Simulation summary

With r2SCAN+rVV10, we obtain for OsBr2Cl6 [P2_1/c] a nearest neighbours (Os–Cl) of 2.27 Å and a nearest neighbours (Br–Cl) of 2.41 Å.